Computed values

With PBE0, we obtain for Y3Sc2Ga2N7 [R-3m, rhombohedral] (on the lattice of Y3Sc2Al2N7) a calculated Eg^dir of 2.573 eV.
Calculations on YLuV2Se8 [I-4, tetragonal] (+1.5% biaxial strain in the (001) plane) with TM yield an E(ε) − E(0) of 3.449 meV/atom and a mean in-plane stress (negative in compression) of 1.489 GPa.
With HSE12, we obtain for ordered Hg0.5Zn0.5S0.75Se0.25 [P3m1, trigonal] a calculated Eg^dir of 1.078 eV.
With PET-MAD-S 1.6 (machine-learned potential), we obtain for IrAgIn2 [Pmmm, orthorhombic] (remark: doubtful: it relaxed to a cell whose proportions differ from the given one's by over 8%) a minimum optical phonon frequency ω_min at the Γ point (imaginary modes negative) of 69.32 cm⁻¹.
Calculations on Ca2AsCl [P4/mmm, tetragonal] with HSE06 yield a calculated band gap of 0.90 eV.
With TASK, we obtain for Ba2CaO3 [C2/c] (+1.2% shear strain between [001] and [010]) a calculated Eg^dir of 5.150 eV.
With SOGGA, we obtain for MgLiAgTiSe4 [I-4, tetragonal] a calculated band gap of 1.17 eV.
With vdW-DF, we obtain for HfSnO4 [I-4m2, tetragonal] an average volume per atom of 15.0 Å³/atom.
With HSEsol, we obtain for Y2RuFeZn [Imm2, orthorhombic] an average volume per atom of 19.6 Å³/atom.
With LDA, we obtain for Ag4IrCu [I422, tetragonal] a calculated band gap of 0.00 eV.
With PET-OMat-S (machine-learned potential), we obtain for BeCd2HgTe4 [I-42m, tetragonal] an average volume per atom of 32.4 Å³/atom.
With HISS, we obtain for Sr6Cu2AuBi3 [Immm, orthorhombic] a calculated band gap of 0.39 eV.
Calculations on MoW3S4Se4 [P1] with HSE06+D3(BJ) yield a calculated band gap of 1.25 eV.
With PBEsol0, we obtain for rubidium tellurate [I4/mmm, tetragonal] a calculated Eg^dir of 4.421 eV.
With PBEsol, we obtain for Sr6HfO8 [Fm-3m] an average volume per atom of 17.0 Å³/atom.
Calculations on BaAu2Sn2 [I4/mmm, tetragonal] (+4.5% shear strain between [110] and [001]) with AM05 (remark: doubtful: it relaxed to a cell whose proportions differ from the given one's by over 8%) yield an average DOS within approximately ±0.2 eV of the Fermi level of 0.477 states/eV per atom, an E(ε) − E(0) of 4.969 meV/atom and a shear component of the stress tensor of 1.333 GPa.
With PBEsol, we obtain for Cs2CuAuCl6 [I4/mmm, tetragonal] a B0 of 17 GPa.
With PBEsol, we obtain for ordered ZnSe0.125Te0.875 [P3m1, trigonal] (-3% biaxial strain in the (10-10) plane) an E(ε) − E(0) of 15.17 meV/atom and a mean in-plane stress (negative in compression) of -3.035 GPa.
With PBEsol, we obtain for CaScSe2 [P4/mmm, tetragonal] a Debye temperature from elastic constants of 365.7 K.
With vdW-DF2, we obtain for ordered Mg0.25Zn0.75Se0.5Te0.5 [P3m1, trigonal] (-1.2% biaxial strain in the (0001) plane) a calculated Eg^dir of 0.264 eV.
With r2SCAN, we obtain for Sc2RuIn [P4/mmm, tetragonal] (at 6 GPa) (remark: without LO-TO splitting) a maximum zone-center phonon frequency (no LO-TO splitting) of 316 cm⁻¹.
Calculations on TeBr3 [Cm, monoclinic] with HISS+SOC yield a calculated band gap of 2.94 eV.
With HSE06, we obtain for K2S2O5 [P21/m, monoclinic] (-2.25% biaxial strain in the (001) plane, other dimensions held) (remark: without LO-TO splitting) a maximum zone-center phonon frequency (no LO-TO splitting) of 1226 cm⁻¹.
With PET-OMAD-S (machine-learned potential), we obtain for Sc3Ru2Rh [P-3m1, trigonal] an average volume per atom of 15.9 Å³/atom.